Crystal  Space group  System  Functional  Remark  Result
AlNi2Sc2  #127  -  r²SCAN  -  equilibrium crystal shape (ECS) elongation 1; degree of flatness of the equilibrium particle shape 1.051; Wulff area fraction of the main facet family 30 %; weighted surface energy of the Wulff shape 1.52 J m⁻²; 5 nm particle formation energy -0.338 eV atom⁻¹; equilibrium morphology sphericity 0.96
wurtzite-kesterite Ag2S4SiZn  -  -  r2SCAN+rVV10  -  cell volume per atom 20.5 Å³/atom
AlCY  #63  -  vdW-DF3-opt2  -  ρ 4.01 g/cm^3; energy relative to the most stable decomposition products 191 meV per atom; DOS at the Fermi level 0.23 per eV per atom
(100) GaNbSi surface  #43  -  r²SCAN  -  surface energy 1.97 J m⁻²
Cd2SeS  P-4m2  -  GGA-PBEsol  -  rigidity modulus 16 GPa; Young's modulus (Y) 45 GPa
(102) BCoTa surface  #59  -  r²SCAN  -  E_ads(H) from r2SCAN -1.03 eV; OH adsorption energy (r2SCAN) -1.917 eV; E_ads(H) − E_ads(OH) (r²SCAN) 0.89 eV
C3TiV2  #12  -  r²SCAN  -  bulk modulus K 302 GPa
KSbTeO6  P-31c  -  HSE  -  enthalpy of formation -1.36 eV atom⁻¹
Sr2PdGe3  Fmmm  (012) surface  r²SCAN  -  surface energy 0.79 J m⁻²
Nb2NiSi2  #71  -  r²SCAN  -  cell volume per atom 14.1 Å³/atom
(100) Cr3Si-type AlMo3 surface  -  -  RPBE  -  energy of oxygen adsorption with the revised Perdew–Burke–Ernzerhof (RPBE) functional -1.46 eV; energy of carbon adsorption with the revised Perdew–Burke–Ernzerhof (RPBE) functional 1.40 eV; difference in energy of adsorption (C minus O) at the GGA-RPBE level 2.86 eV
(001) CuInSe4Zn2 surface  #121  -  r2SCAN+rVV10  -  surface energy 0.68 J m⁻²
Li4Ni3O16Sb2Ti3  #8  -  r2SCAN+U  -  cell volume per atom 10.4 Å³/atom
Ba2Cu2HfSe5  C2/m  neutral Se vacancy  r2SCANh  -  total magnetic moment change ΔM upon vacancy formation 0.00 μ_B
Cu2Ga2Se3S  C2  neutral Cu vacancy, Cu-rich  r²SCAN  -  defect formation energy 0.28 eV
(110) Pt2Mo-type MoNi2 surface  -  -  r²SCAN  on (110), with the saddle 0.18 eV below the gas  DFT-r2SCAN reaction barrier for NH3 dissociation starting from the free molecule and clean surface 0.00 eV
InO6Sc3  #206  -  r²SCAN  -  magnetization M 0.00 μB per atom
AlZr2  #140  -  r²SCAN  -  cell volume per atom 21.0 Å³/atom
Mg7Tl5  Cmmm  (010) surface  r2SCAN+rVV10  -  E_vac − EF 3.93 eV
(210) BeLiPd2 surface  #225  -  r²SCAN  -  E_vac − EF 3.74 eV
Ca5LaPd6  Cmmm  (010) surface, sites: 2  the study of adsorption in the RPA (on RPBE's orbitals and structures)  -  RPA energy of H at the top site relative to its most stable non-top site 0.07 eV
BPd5  #14  -  r²SCAN  -  E_ads(H) from r2SCAN -0.48 eV; E_ads(O) from r2SCAN 0.36 eV; r²SCAN adsorption energy difference ΔE_H* − ΔE_O* -0.84 eV
(001) Ag2CdSiTe4 surface  #121  -  the study of adsorption in HSE06+D4 (starting from r2SCAN's structures)  -  CO adsorption energy (HSE06+D4) -0.21 eV
(51-1) Al2Fe8Si surface  #12  -  RPBE  -  E_ads of COOH (RPBE) -0.96 eV; E_ads of HCOO (RPBE) -1.33 eV; ΔE_COOH* − ΔE_HCOO* calculated with RPBE 0.366 eV
Br3CaIn  #63  -  r²SCAN  -  magnetization M 0.00 μB per atom
MoSb4Ta4  #87  -  r²SCAN  -  cell volume per atom 21.0 Å³/atom
(001) SeTa2 surface  #12  -  RPBE  -  non-dissociative H2O adsorption energy with the RPBE functional -0.34 eV
(100) CoSiTi surface  #62  -  r²SCAN  -  surface energy 2.60 J m⁻²
Bi2TeS5  Cmcm  (011) surface  r2SCAN+rVV10  perhaps lowered by a distortion  surface energy 0.24 J m⁻²
Sb3Sn  #166  -  r2SCAN+rVV10  -  magnetization M 0.00 μB per atom
Ca2O3Zn  #15  -  HSEsol  -  calculated energy band gap 4.33 eV
Hf3N4Sr  #194  -  r²SCAN  -  specific surface energy of the easiest face in its most favourable termination 1.10 J m⁻²; work function Φ for the most stable facet and termination 3.25 eV